r2SCAN+rVV10 run on C24H20Mn3N10O10 [P-1] finished: avg. Bader vol. (Mn) = 9.9 Å³, avg. Bader vol. (C) = 9.5 Å³, avg. Bader vol. (O) = 15.5 Å³, avg. Bader vol. (N) = 14.0 Å³, avg. Bader vol. (H) = 5.2 Å³
r2SCAN+rVV10 run on BaCa2Te3 [P-3m1] finished: avg. Bader vol. (Ba) = 28.6 Å³, avg. Bader vol. (Ca) = 15.2 Å³, avg. Bader vol. (Te) = 51.3 Å³
DFT (r2SCAN) run on As3Cd5ClO12 [P6_3/m] finished: avg. Bader vol. (Cd) = 14.5 Å³, avg. Bader vol. (As) = 7.8 Å³, avg. Bader vol. (O) = 13.9 Å³, avg. Bader vol. (Cl) = 25.7 Å³
r2SCAN+rVV10 run on K2In3GaI6 [C2/m] finished: avg. Bader vol. (K) = 22.3 Å³, avg. Bader vol. (In) = 32.8 Å³, avg. Bader vol. (Ga) = 26.2 Å³, avg. Bader vol. (I) = 53.3 Å³
DFT (r2SCAN) run on α-potassium dichromate finished: avg. Bader vol. (K) = 19.4 Å³, avg. Bader vol. (Cr) = 7.3 Å³, avg. Bader vol. (O) = 18.0 Å³
r2SCAN+rVV10 run on Sr5CaS6 [C2/m] finished: avg. Bader vol. (Sr) = 18.6 Å³, avg. Bader vol. (Ca) = 14.0 Å³, avg. Bader vol. (S) = 35.1 Å³
r2SCAN+rVV10 run on C32H24N2O14Rh2 [P-1] finished: avg. Bader vol. (N) = 12.1 Å³, avg. Bader vol. (H) = 6.6 Å³, avg. Bader vol. (Rh) = 12.9 Å³, avg. Bader vol. (C) = 10.6 Å³, avg. Bader vol. (O) = 15.7 Å³
DFT (r2SCAN) run on As2FeTi6 [P-62m] finished: avg. Bader vol. (Ti) = 11.9 Å³, avg. Bader vol. (Fe) = 21.3 Å³, avg. Bader vol. (As) = 23.4 Å³
r2SCAN+rVV10 run on Cl4La8P3Si [R-3m] finished: avg. Bader vol. (La) = 24.3 Å³, avg. Bader vol. (Si) = 33.8 Å³, avg. Bader vol. (P) = 31.2 Å³, avg. Bader vol. (Cl) = 27.7 Å³
DFT (r2SCAN) run on GdIr2 [Fd-3m] finished: avg. Bader vol. (Gd) = 15.7 Å³, avg. Bader vol. (Ir) = 19.2 Å³
DFT (r2SCAN) run on Ga5SbSc6 [Cmmm] finished: avg. Bader vol. (Sc) = 12.7 Å³, avg. Bader vol. (Ga) = 24.8 Å³, avg. Bader vol. (Sb) = 32.1 Å³
DFT (r2SCAN) run on Hf2Rh9Ti [P4/mmm] finished: avg. Bader vol. (Hf) = 11.6 Å³, avg. Bader vol. (Ti) = 8.9 Å³, avg. Bader vol. (Rh) = 16.0 Å³
DFT (r2SCAN) run on Pd2Pt2S3Se [P-4m2] finished: avg. Bader vol. (Pd) = 19.4 Å³, avg. Bader vol. (Pt) = 20.8 Å³, avg. Bader vol. (Se) = 21.8 Å³, avg. Bader vol. (S) = 17.7 Å³
r2SCAN+rVV10 run on Br6In2KLa [R3] finished: avg. Bader vol. (K) = 21.6 Å³, avg. Bader vol. (La) = 22.2 Å³, avg. Bader vol. (In) = 34.4 Å³, avg. Bader vol. (Br) = 42.4 Å³
DFT (r2SCAN) run on GaIn2Mg [P4/mmm] finished: avg. Bader vol. (Mg) = 7.7 Å³, avg. Bader vol. (In) = 28.0 Å³, avg. Bader vol. (Ga) = 25.2 Å³
r2SCAN+rVV10 run on NaReO2F4 [P-421m] finished: avg. Bader vol. (Na) = 8.0 Å³, avg. Bader vol. (Re) = 8.8 Å³, avg. Bader vol. (O) = 16.2 Å³, avg. Bader vol. (F) = 15.3 Å³
DFT (r2SCAN) run on Ca2Ga9Pd3 [C2/c] finished: avg. Bader vol. (Ca) = 13.2 Å³, avg. Bader vol. (Pd) = 20.3 Å³, avg. Bader vol. (Ga) = 17.0 Å³
DFT (r2SCAN) run on AuRu3Y4 [P4/mmm] finished: avg. Bader vol. (Y) = 14.6 Å³, avg. Bader vol. (Ru) = 25.8 Å³, avg. Bader vol. (Au) = 26.9 Å³
DFT (r2SCAN) run on C3Ga3Mn4V2 [C2/c] finished: avg. Bader vol. (V) = 9.1 Å³, avg. Bader vol. (Mn) = 10.2 Å³, avg. Bader vol. (Ga) = 16.8 Å³, avg. Bader vol. (C) = 10.1 Å³
DFT (r2SCAN) run on EuNi2Sb2 [I4/mmm] finished: avg. Bader vol. (Eu) = 20.4 Å³, avg. Bader vol. (Ni) = 15.2 Å³, avg. Bader vol. (Sb) = 25.9 Å³
DFT (r2SCAN) run on Ru2Sc3Zn [P-3m1] finished: avg. Bader vol. (Sc) = 10.6 Å³, avg. Bader vol. (Ru) = 25.0 Å³, avg. Bader vol. (Zn) = 19.3 Å³
r2SCAN+U run on Ca2MoO6Ti [P-1] finished: avg. Bader vol. (Ca) = 11.4 Å³, avg. Bader vol. (Ti) = 6.8 Å³, avg. Bader vol. (Mo) = 10.2 Å³, avg. Bader vol. (O) = 12.7 Å³
DFT (r2SCAN) run on F12Fr4Hg3Na [Im-3m] finished: avg. Bader vol. (Fr) = 36.0 Å³, avg. Bader vol. (Na) = 8.9 Å³, avg. Bader vol. (Hg) = 16.7 Å³, avg. Bader vol. (F) = 15.2 Å³
DFT (r2SCAN) run on LaGdS2 [R-3m] finished: avg. Bader vol. (La) = 22.8 Å³, avg. Bader vol. (Gd) = 17.6 Å³, avg. Bader vol. (S) = 27.1 Å³